First-principles data

[r2SCAN + SOC] Pd₂Pt₃Ag [No. 164]: magnetocrystalline anisotropy K = -2.51 MJ/m³, magneto-crystalline anisotropy energy E_MCA = -0.48 meV per magnetic atom
[r2SCAN + SOC] Mn₃CrTe₄ [No. 164]: magnetocrystalline anisotropy K = -1.01 MJ/m³, magneto-crystalline anisotropy energy E_MCA = -0.30 meV per magnetic atom
[r2SCAN + SOC] Mn5PdPt4 [Pmmm]: magnetocrystalline anisotropy K = 0.31 MJ/m³, magneto-crystalline anisotropy energy E_MCA = 0.056 meV per magnetic atom
[r2SCAN + SOC] ScFeBC [No. 129]: magnetocrystalline anisotropy K = -0.52 MJ/m³, magneto-crystalline anisotropy energy E_MCA = -0.14 meV per magnetic atom
[r2SCAN + SOC] MnCo₂AuN [No. 123]: magnetocrystalline anisotropy K = 0.99 MJ/m³, magneto-crystalline anisotropy energy E_MCA = 0.12 meV per magnetic atom, magnetic anisotropy field H_K = 1.8 T, magnetic hardness parameter = 0.81, theoretical limit of the magnetic energy product (BH)_max = 376 kJ/m³
[r2SCAN + SOC] Ta₂Mn₃Sn [No. 194]: magnetocrystalline anisotropy K = 0.92 MJ/m³, magneto-crystalline anisotropy energy E_MCA = 0.18 meV per magnetic atom
[r2SCAN + SOC] Fe₇Ge₃ [No. 12]: magnetocrystalline anisotropy K = 0.37 MJ/m³, magnetic anisotropy field H_K = 0.54 T
[r2SCAN + SOC] Mn₃CoNi₁₂ [No. 123]: magnetocrystalline anisotropy K = 0.26 MJ/m³, magneto-crystalline anisotropy energy E_MCA = 0.018 meV per magnetic atom, magnetic anisotropy field H_K = 0.46 T, magnetic hardness parameter = 0.40, theoretical limit of the magnetic energy product (BH)_max = 344 kJ/m³
[r2SCAN + SOC] gadolinium scandate [No. 74]: magnetocrystalline anisotropy K = 0.084 MJ/m³, magneto-crystalline anisotropy energy E_MCA = 0.033 meV per magnetic atom
[r2SCAN + SOC] FeNi₂ [No. 71]: magnetocrystalline anisotropy K = 0.81 MJ/m³, magneto-crystalline anisotropy energy E_MCA = 0.056 meV per magnetic atom, magnetic anisotropy field H_K = 1.4 T, magnetic hardness parameter = 0.68, theoretical limit of the magnetic energy product (BH)_max = 439 kJ/m³
[r2SCAN + SOC] MnFe [No. 123]: magnetocrystalline anisotropy K = 0.67 MJ/m³, magneto-crystalline anisotropy energy E_MCA = 0.053 meV per magnetic atom, magnetic anisotropy field H_K = 1.5 T, magnetic hardness parameter = 0.80, theoretical limit of the magnetic energy product (BH)_max = 263 kJ/m³
[r2SCAN + SOC] YVS₃ [No. 62]: magnetocrystalline anisotropy K = 0.030 MJ/m³, magneto-crystalline anisotropy energy E_MCA = 0.018 meV per magnetic atom
[r2SCAN + SOC] V5Ni4Pd [P4/mmm]: magnetocrystalline anisotropy K = 0.062 MJ/m³, magneto-crystalline anisotropy energy E_MCA = 0.0095 meV per magnetic atom
[r2SCAN + SOC] Ti₃Co₂Ag [No. 123]: magnetocrystalline anisotropy K = 0.026 MJ/m³, magneto-crystalline anisotropy energy E_MCA = 0.0070 meV per magnetic atom
[r2SCAN + SOC] Hf₂VFe₅B₂ [No. 127]: magnetocrystalline anisotropy K = 0.055 MJ/m³, magneto-crystalline anisotropy energy E_MCA = 0.0077 meV per magnetic atom
[r2SCAN + SOC] CaMn₂HfO₆ [No. 146]: magnetocrystalline anisotropy K = -0.0063 MJ/m³, magneto-crystalline anisotropy energy E_MCA = -0.0023 meV per magnetic atom